First-principles data

AlNb2N3 [No. 12], (100) facet, thickness t = 4.7 Å; GGA-PBEsol; DOS near EF (about ±0.2 eV) 0.524 states/eV per atom
LiFeN [P63mc], (11-20) surface, 4.4 Å film; PW91 (remark: doubtful: it includes the strain energy of another functional's geometry); surface energy γ 1.9 J/m^2